* low quartz (SiO2), O_{i}-Zr_{Si}, net spin moment: 1 μB for charge -1, 0 μB for charge -2, metastable defect configuration for charge -2: HISS (remark: one vibration describes it poorly; such values missed their lab check) Huang–Rhys factor in charge state -1, starting from the geometry of charge state -2 49, ħω_eff, charge state q = -1, along the -1/-2 configuration coordinate 44 meV, Huang–Rhys factor in charge state -2, starting from the geometry of charge state -1 41, ħω_eff, charge state q = -2, along the -1/-2 configuration coordinate 56 meV